Simulation summary

When In3Ag2Co2Sb3 [P3m1] (4 GPa) is calculated with PBEsol+DMFT, the max. long-lived d moment (PM state) is 0.158 Bohr magnetons, the largest unscreened (instantaneous) d-shell local moment is 1.345 Bohr magnetons and the quasiparticle mass enhancement 1/Z is 1.208.

When BaSrScFeO6 [F-43m] (constrained to the BaSrScTiO6 lattice) is calculated with PBEsol+DMFT, the max. long-lived d moment (PM state) is 2.975 Bohr magnetons and the largest unscreened (instantaneous) d-shell local moment is 3.227 Bohr magnetons.

We ran PBEsol+DMFT on TiSe [P6_3/mmc] and found that its max. long-lived d moment (PM state) is 0.182 Bohr magnetons, its largest unscreened (instantaneous) d-shell local moment is 1.651 Bohr magnetons and its quasiparticle mass enhancement 1/Z is 1.292.

When Cs2NaVI6 [P-3m1] (shear strain of +3% between the [1-100] and [0001] directions) is calculated with PBEsol+DMFT, the max. long-lived d moment (PM state) is 2.176 Bohr magnetons and the largest unscreened (instantaneous) d-shell local moment is 2.430 Bohr magnetons.

We ran PBEsol+DMFT on NbSeS [Pm] and found that its max. long-lived d moment (PM state) is 0.240 Bohr magnetons, its largest unscreened (instantaneous) d-shell local moment is 1.700 Bohr magnetons and its quasiparticle mass enhancement 1/Z is 1.137.

When Ba2PtNi3 [R-3m] is calculated with PBEsol+DMFT, the max. long-lived d moment (PM state) is 0.088 Bohr magnetons, the largest unscreened (instantaneous) d-shell local moment is 0.928 Bohr magnetons and the quasiparticle mass enhancement 1/Z is 1.405.

We ran PBEsol+DMFT on MnPt4CoNi3 [Imm2] and found that its max. long-lived d moment (PM state) is 3.532 Bohr magnetons and its largest unscreened (instantaneous) d-shell local moment is 3.709 Bohr magnetons.

When FeNi4 [I4/m] is calculated with PBEsol+DMFT, the max. long-lived d moment (PM state) is 2.389 Bohr magnetons and the largest unscreened (instantaneous) d-shell local moment is 2.665 Bohr magnetons.

When CrSn2 [I4/mcm] is calculated with PBEsol+DMFT, the max. long-lived d moment (PM state) is 1.027 Bohr magnetons, the largest unscreened (instantaneous) d-shell local moment is 2.260 Bohr magnetons and the quasiparticle mass enhancement 1/Z is 1.954.

When CoAg6 [R-3m] is calculated with PBEsol+DMFT, the max. long-lived d moment (PM state) is 1.774 Bohr magnetons and the largest unscreened (instantaneous) d-shell local moment is 1.921 Bohr magnetons.

We ran PBEsol+DMFT on inverse Heusler Fe2CoGe (under biaxial strain of +2% in the (110) plane) and found that its max. long-lived d moment (PM state) is 2.469 Bohr magnetons and its largest unscreened (instantaneous) d-shell local moment is 2.692 Bohr magnetons.

We ran PBEsol+DMFT on Pt2NiAgCo8 [P2/m] (-2% [010] uniaxial strain) and found that its max. long-lived d moment (PM state) is 1.226 Bohr magnetons, its largest unscreened (instantaneous) d-shell local moment is 1.752 Bohr magnetons and its quasiparticle mass enhancement 1/Z is 2.820.